Simulation summary

We ran r2SCAN on AgAcPb2Se4 (space group I4/mmm) (on the lattice of NaAcPb2Se4) and found that its mean distance to the nearest neighbour is 3.087 Å and its mean distance from the Ag site to its 6 nearest neighbours is 3.088 Å. We ran r2SCAN on zincblende CdS (+1.5% shear strain between [110] and [001]) and found that its mean distance to the nearest neighbour is 2.546 Å, its shortest distance from S to its first shell of neighbours is 2.546 Å and its longest distance from S to its first shell of neighbours is 2.550 Å. When ordered Sr0.5Ca0.5ZnCl4 (space group I-4) (+1.8% shear strain between [001] and [110]) is calculated with r2SCAN, the mean distance to the nearest neighbour is 2.388 Å, the shortest distance from Ca to its first shell of neighbours is 2.849 Å and the longest distance from Ca to its first shell of neighbours is 3.023 Å. When NaBrF4 (space group I-4) is calculated with PBEsol, the mean distance to the nearest neighbour is 1.962 Å and the mean distance from the Na site to its 4 nearest neighbours is 2.225 Å. When ordered BeSnP1.5Sb0.5 (space group C2) (on the lattice of Be2Sn2P3As) is calculated with HSE06, the mean distance to the nearest neighbour is 2.256 Å and the mean distance from the Sb site to its 2 nearest neighbours is 2.372 Å. We ran r2SCAN on Ir6Zn3Al2Ga (space group Immm) (+2.4% shear strain between [001] and [010]) and found that its mean distance to the nearest neighbour is 2.564 Å, its shortest distance from Zn to its first shell of neighbours is 2.558 Å and its longest distance from Zn to its first shell of neighbours is 2.641 Å. We ran r2SCAN on ordered Cd0.2Mg0.6Zn0.2S0.4Te0.6 (space group Cm) (-2.4% biaxial strain in the (001) plane, other dimensions held) and found that its mean distance to the nearest neighbour is 2.492 Å, its shortest distance from Te to its first shell of neighbours is 2.612 Å and its longest distance from Te to its first shell of neighbours is 2.801 Å. When KAgF2 (space group P63/mmc) (+3% biaxial strain in the (11-20) plane, other dimensions held) is calculated with r2SCAN, the mean distance to the nearest neighbour is 2.568 Å, the shortest distance from F to its first shell of neighbours is 2.546 Å and the longest distance from F to its first shell of neighbours is 3.006 Å. We ran r2SCAN on Mo2Pd5Ir (space group Amm2) (+1.12% shear strain between [100] and [001]) and found that its mean distance to the nearest neighbour is 2.678 Å, its shortest distance from Mo to its first shell of neighbours is 2.664 Å and its longest distance from Mo to its first shell of neighbours is 2.797 Å. When GaAlSe3 (space group Cc) (on the lattice of GaAlS3) is calculated with r2SCAN, the mean distance to the nearest neighbour is 2.326 Å and the mean distance from the Se site to its first shell of neighbours is 2.366 Å. When CuSn2Sb (space group R-3m) (on the lattice of AuSn2Sb) is calculated with PBEsol, the mean distance to the nearest neighbour is 2.849 Å and the mean distance from the Cu site to its 6 nearest neighbours is 2.757 Å. When CdAsSe3 (space group R-3) (on the lattice of CdPSe3) is calculated with r2SCAN+D3(BJ), the mean distance to the nearest neighbour is 2.401 Å and the mean distance from the As site to its 4 nearest neighbours is 2.342 Å.